Computed values

When Ta on Hf's site next to Y on Hf's site in HfO2 (Pca21) (charge +1, spin 1/2, about C1 symmetry) is calculated with r2SCAN on HSE06 geometries (remark: the electron may be partly the host's own), the integrated spin density summed over all Hf sites is -0.04 electrons, the integrated spin density summed over all O sites is 1.04 electrons, the integrated spin density summed over all Ta sites is 0.00 electrons and the integrated spin density summed over all Y sites is 0.00 electrons. When a nearest-neighbor N_{O}–Si_{Hf} pair in ordered Hf0.5Zr0.5O2 (Pc) (spin-1/2 center of approximate C1 symmetry in the 0 charge state, on the O site bonded to 2 Hf and 1 Zr (mean bond length 2.11 Å), polar o-phase, Hf and Zr ordered on alternate (001) planes) is calculated with r2SCAN on HSE06 geometries (remark: this charge is never the stable one), the integrated spin density summed over all Hf sites is 0.00 electrons, the integrated spin density summed over all N sites is 0.83 electrons, the integrated spin density summed over all O sites is 0.19 electrons, the integrated spin density summed over all Si sites is -0.01 electrons and the integrated spin density summed over all Zr sites is -0.01 electrons.